Calculated properties

the aqueous cleavage of the P-O bond of [PH(O)(OH)-OPH(O)2]⁻ by water (in neat water with 3 additional explicit waters, direct route without adduct formation) was studied in ωB97M-V/SMD//B3LYP-D4 (remark: this method missed its lab check), where its complexation free energy at 25 °C (reactant complex minus separated reactants) equals -3.2 kJ mol⁻¹, its Gibbs energy of the transition state relative to the separated reactants (P-O forms, P-O breaks and H transfer, 25 °C) equals 90.1 kJ/mol and its G_rel of the product complex (25 °C, reference: infinitely separated reactants) equals -25.5 kJ mol⁻¹.
the splitting of the SiF2-Si bond by OH⁻ at a (100)-type edge atom of a water-solvated ten-atom silicon cage with dangling bonds saturated by hydrogen (3 added explicit waters, c(etchant) = 1 mol/L, along the associative path) was studied in PBE0-D3(BJ)/SMD//B3LYP-D4 (remark: this method missed its lab check), where its complexation free energy at 25 °C (reactant complex minus separated reactants) equals 35.2 kJ mol⁻¹, its ΔG of the first intermediate (adduct) vs. separated reactants at 25 °C equals -41.0 kJ mol⁻¹, its relative Gibbs energy ΔG of INT2 (bond cleaved, incoming group bound to the central atom, 25 °C, separated reactants as zero) equals -32.2 kJ mol⁻¹, its free energy of the H-transfer transition state TS3 relative to the isolated reactants at 25 °C equals -27.8 kJ mol⁻¹ and its G_rel of the product complex (25 °C, reference: infinitely separated reactants) equals -117.8 kJ mol⁻¹.
Within PBE0-D3(BJ)/SMD//B3LYP-D4, the aqueous cleavage of the Si-Si bond of SiH2(OH)-Si(OH)3 (a cluster model of silicon) by F⁻ (3 further explicit waters, etchant at 1 mol/L, associative path) (remark: this method missed its lab check) is found to have a complexation free energy at 25 °C (reactant complex minus separated reactants) of -0.8 kJ mol⁻¹, a ΔG of the first intermediate (adduct) vs. separated reactants at 25 °C of 20.5 kJ mol⁻¹, a free energy of the second transition state (Si–Si bond breaking) with respect to the isolated reactants at 25 °C of 78.5 kJ mol⁻¹, a relative Gibbs energy ΔG of INT2 (bond cleaved, incoming group bound to the central atom, 25 °C, separated reactants as zero) of 72.8 kJ mol⁻¹, a free energy of the third transition state (2 hydrogen transfers) relative to the isolated reactants at 25 °C of 68.3 kJ mol⁻¹ and a G_rel of the product complex (25 °C, reference: infinitely separated reactants) of -96.2 kJ mol⁻¹.
Within ωB97M-V/C-PCM//B3LYP-D4, the aqueous cleavage of the Sn-O bond of Sn(OH)3-OSn(OH)3 (a cluster model of SnO2) by water (2 further explicit waters, in pure water, hydrolysis) (remark: this method missed its lab check; includes the metal's uptake of water; the metal may hold too few waters; forms with a further bridge, which can be much lower, were left out) is found to have a complexation free energy at 25 °C (reactant complex minus separated reactants) of -81.6 kJ mol⁻¹ and a G_rel of the product complex (25 °C, reference: infinitely separated reactants) of -33.6 kJ mol⁻¹.
Within r²SCAN-D4/SMD//B3LYP-D4, the aqueous cleavage of the Si-Sn bond of SiH3-SnH3 (a cluster model of SiGeSn) by water (3 further explicit waters, in pure water, direct path with no adduct) (remark: this method missed its lab check) is found to have a complexation free energy at 25 °C (reactant complex minus separated reactants) of 21.0 kJ mol⁻¹, a first-step Gibbs energy barrier relative to the infinitely separated reactants (Si–O bond making, Si–Sn bond breaking and H transfer, 25 °C) of 67.0 kJ mol⁻¹, a Gibbs free energy change from the separated reactants to the bond-cleaved intermediate bearing a new group on the central atom at 25 °C of 42.0 kJ mol⁻¹, a Gibbs free energy of TS2 (2 H transfers) relative to the separated reactants at 25 °C of 55.5 kJ mol⁻¹ and a G_rel of the product complex (25 °C, reference: infinitely separated reactants) of -30.0 kJ mol⁻¹.
Within r²SCAN-D4/SMD//B3LYP-D4, the aqueous cleavage of the Si-N bond of Si(OH)3-N(SiH3)2 (a cluster model of silicon nitride) by H3PO4 with H3O⁺ (3 further explicit waters, etchant at 1 mol/L, its parts already together, associative path) (remark: this method missed its lab check) is found to have a complexation free energy at 25 °C (reactant complex minus separated reactants) of 8.6 kJ mol⁻¹, a G_rel of the 1st TS (forming Si–O bond, 25 °C, zero at separated reactants) of 52.1 kJ mol⁻¹, a Gibbs free energy of the intermediate (adduct) relative to the separated reactants at 25 °C of 21.5 kJ mol⁻¹, a Gibbs energy at 25 °C of the second transition state, where the silicon–nitrogen bond breaks, referenced to infinitely separated reactants of 28.3 kJ mol⁻¹ and a G_rel of the product complex (25 °C, reference: infinitely separated reactants) of -25.0 kJ mol⁻¹.
the aqueous cleavage of the Si-N bond of Si(OH)3-NH2 (a cluster model of silicon nitride) by H3PO4 (4 further explicit waters, etchant at 1 mol/L, associative path) was studied in ωB97M-V/SMD//B3LYP-D4 (remark: this method missed its lab check), where its complexation free energy at 25 °C (reactant complex minus separated reactants) equals -6.4 kJ mol⁻¹, its G_rel of the 1st TS (forming Si–O bond, 25 °C, zero at separated reactants) equals 3.0 kJ mol⁻¹, its Gibbs free energy of the intermediate (adduct) relative to the separated reactants at 25 °C equals -28.3 kJ mol⁻¹, its Gibbs energy at 25 °C of the second transition state, where the silicon–nitrogen bond breaks, referenced to infinitely separated reactants equals -7.0 kJ mol⁻¹ and its G_rel of the product complex (25 °C, reference: infinitely separated reactants) equals -66.8 kJ mol⁻¹.
Within r²SCAN-D4/SMD//B3LYP-D4, the aqueous cleavage of the Si-H bond of SiH-H on an edge of a ten-atom cage cut from silicon and capped with H, as on a (100) face (a cluster model of silicon) by OH⁻ (3 added explicit waters, c(etchant) = 1 mol/L, along the associative path) (remark: this method missed its lab check) is found to have a complexation free energy at 25 °C (reactant complex minus separated reactants) of 28.5 kJ mol⁻¹, a G_rel of the 1st TS (forming Si–O bond, 25 °C, zero at separated reactants) of 53.7 kJ mol⁻¹, a ΔG of the first intermediate (adduct) vs. separated reactants at 25 °C of 26.8 kJ mol⁻¹, a Gibbs energy at 25 °C of the second transition state, where the silicon–hydrogen bond breaks, referenced to infinitely separated reactants of 63.5 kJ mol⁻¹, a relative Gibbs energy ΔG of INT2 (bond cleaved, incoming group bound to the central atom, 25 °C, separated reactants as zero) of 40.1 kJ mol⁻¹ and a G_rel of the product complex (25 °C, reference: infinitely separated reactants) of -66.1 kJ mol⁻¹.
Si–O bond cleavage in Si(OH)3-OHf(OH)3 (hafnium silicate cluster model) by OH⁻ in aqueous solution (3 added explicit waters, c(etchant) = 1 mol/L, along the associative path) was studied in LC-ωPBE-D3(BJ)/SMD//B3LYP-D4 (remark: this method missed its lab check; includes the metal's uptake of water; the metal may hold too few waters; forms with a further bridge, which can be much lower, were left out), where its complexation free energy at 25 °C (reactant complex minus separated reactants) equals -77.9 kJ mol⁻¹, its G_rel of the 1st TS (forming Si–O bond, 25 °C, zero at separated reactants) equals 3.0 kJ mol⁻¹, its ΔG of the first intermediate (adduct) vs. separated reactants at 25 °C equals -10.1 kJ mol⁻¹, its Gibbs energy ΔG of the 2nd intermediate (addition complex) relative to the infinitely separated reactants at 25 °C equals -30.3 kJ mol⁻¹, its G_rel of the 3rd TS (Si-O bond-breaking step, T = 25 °C, zero at isolated reactants) equals -15.3 kJ mol⁻¹ and its G_rel of the product complex (25 °C, reference: infinitely separated reactants) equals -60.9 kJ mol⁻¹.
Within r²SCAN-D4/SMD//B3LYP-D4, the aqueous cleavage of the Si-O bond of Si(OSiH3)2(CH3)-OSiH3 (a cluster model of a low-k organosilicate) by NH2OH (by its O) (3 further explicit waters, etchant at 1 mol/L, associative path) (remark: this method missed its lab check) is found to have a complexation free energy at 25 °C (reactant complex minus separated reactants) of 27.6 kJ mol⁻¹, a G_rel of the 1st TS (forming Si–O bond, 25 °C, zero at separated reactants) of 50.6 kJ mol⁻¹, a Gibbs free energy of the intermediate (adduct) relative to the separated reactants at 25 °C of 48.1 kJ mol⁻¹, a Gibbs free energy ΔG at 25 °C of the second transition state, in which the Si–O bond breaks and H is transferred, referenced to infinitely separated reactants of 87.9 kJ mol⁻¹ and a G_rel of the product complex (25 °C, reference: infinitely separated reactants) of 48.2 kJ mol⁻¹.
Within r²SCAN-D4/SMD//B3LYP-D4, the aqueous-phase scission of the Si-O linkage by HF in the Si(CH3)2(OH)-OSi(OH)3 cluster representing a low-κ SiCOH dielectric (3 added explicit waters, c(etchant) = 1 mol/L, along the associative path) (remark: this method missed its lab check) is found to have a complexation free energy at 25 °C (reactant complex minus separated reactants) of 4.5 kJ mol⁻¹, a G_rel of the 1st TS (forming Si–F bond, 25 °C, zero at separated reactants) of 76.9 kJ mol⁻¹, a Gibbs free energy of the intermediate (adduct) relative to the separated reactants at 25 °C of 63.8 kJ mol⁻¹, a Gibbs free energy ΔG at 25 °C of the second transition state, in which the Si–O bond breaks and H is transferred, referenced to infinitely separated reactants of 70.0 kJ mol⁻¹ and a G_rel of the product complex (25 °C, reference: infinitely separated reactants) of 3.6 kJ mol⁻¹.
Within LC-ωPBE-D3(BJ)/SMD//B3LYP-D4, the aqueous cleavage of the Si-O bond of Si(OSiH3)2(OCH3)-OSiH3 (a cluster model of SiO2) by HF with H3O⁺ (3 further explicit waters, etchant at 1 mol/L, its parts already together, associative path) (remark: this method missed its lab check) is found to have a complexation free energy at 25 °C (reactant complex minus separated reactants) of 21.3 kJ mol⁻¹, a ΔG‡(TS1) relative to separated reactants (Si–F formation + 3 H transfers, 25 °C) of 67.0 kJ mol⁻¹, a ΔG of the first intermediate (adduct) vs. separated reactants at 25 °C of 28.4 kJ mol⁻¹, a Gibbs free energy of TS2 (2 H transfers) relative to the separated reactants at 25 °C of 50.7 kJ mol⁻¹, a Gibbs energy ΔG of the 2nd intermediate (addition complex) relative to the infinitely separated reactants at 25 °C of 44.3 kJ mol⁻¹ and a G_rel of the 3rd TS (Si-O bond-breaking step, T = 25 °C, zero at isolated reactants) of 46.1 kJ mol⁻¹.
Within PBE0-D3(BJ)/SMD//B3LYP-D4, H3PO4-mediated Si–N bond scission in the SiCN model cluster Si(OH)3-N(CH3)2 in water (3 added explicit waters, c(etchant) = 1 mol/L, along the associative path) (remark: this method missed its lab check) is found to have a complexation free energy at 25 °C (reactant complex minus separated reactants) of -37.7 kJ mol⁻¹, a G_rel of the 1st TS (forming Si–O bond, 25 °C, zero at separated reactants) of -12.7 kJ mol⁻¹, a Gibbs free energy of the intermediate (adduct) relative to the separated reactants at 25 °C of -38.5 kJ mol⁻¹, a Gibbs energy at 25 °C of the second transition state, where the silicon–nitrogen bond breaks, referenced to infinitely separated reactants of -12.0 kJ mol⁻¹ and a G_rel of the product complex (25 °C, reference: infinitely separated reactants) of -107.4 kJ mol⁻¹.
the aqueous cleavage of the Si-Si bond of SiF-Si at a corner of a ten-atom cage cut from silicon and capped with H, as on a (111) face (a cluster model of silicon) by F⁻ (3 added explicit waters, c(etchant) = 1 mol/L, along the associative path) was studied in ωB97M-V/C-PCM//B3LYP-D4 (remark: this method missed its lab check), where its complexation free energy at 25 °C (reactant complex minus separated reactants) equals 44.5 kJ mol⁻¹, its ΔG of the first intermediate (adduct) vs. separated reactants at 25 °C equals 21.0 kJ mol⁻¹, its relative Gibbs energy ΔG of INT2 (bond cleaved, incoming group bound to the central atom, 25 °C, separated reactants as zero) equals 53.5 kJ mol⁻¹, its G(Int3) − G(separated reactants) at 25 °C (Int3: bond cleaved, new group on the centre) equals 51.8 kJ mol⁻¹, its free energy of the H-transfer transition state TS4 relative to the isolated reactants at 25 °C equals 52.9 kJ mol⁻¹ and its G_rel of the product complex (25 °C, reference: infinitely separated reactants) equals -77.9 kJ mol⁻¹.
Within ωB97M-V/SMD//B3LYP-D4, H3PO4-mediated Ga–As bond scission in the GaAs model cluster Ga(OH)2(H2O)-AsH2 in water (1 further explicit water, etchant at 1 mol/L, a path on which the metal first binds the new group) (remark: this method missed its lab check; a structure keeps a stray imaginary mode; includes the metal's uptake of water; the metal may hold too few waters) is found to have a complexation free energy at 25 °C (reactant complex minus separated reactants) of -24.4 kJ mol⁻¹.
HBr-mediated Ge–O bond scission in the GeO2 model cluster Ge(OH)3-OGe(OH)3 in water (3 more waters included explicitly, 1 mol dm⁻³ etchant with its components already associated, proceeds associatively) was studied in ωB97M-V/C-PCM//B3LYP-D4 (remark: this method missed its lab check), where its complexation free energy at 25 °C (reactant complex minus separated reactants) equals 4.6 kJ mol⁻¹, its G_rel of the 1st TS (forming Ge–Br bond, 25 °C, zero at separated reactants) equals 35.4 kJ mol⁻¹, its ΔG of the first intermediate (adduct) vs. separated reactants at 25 °C equals 17.0 kJ mol⁻¹, its Gibbs energy ΔG of the 2nd intermediate (addition complex) relative to the infinitely separated reactants at 25 °C equals 9.8 kJ mol⁻¹, its G_rel of the 3rd TS (Ge-O bond-breaking step, T = 25 °C, zero at isolated reactants) equals 31.9 kJ mol⁻¹ and its G_rel of the product complex (25 °C, reference: infinitely separated reactants) equals 27.7 kJ mol⁻¹.